Computed values

According to r2SCAN meta-GGA, CaMg2WN4 [No. 31] has a net spin moment of 0.00 μB per atom.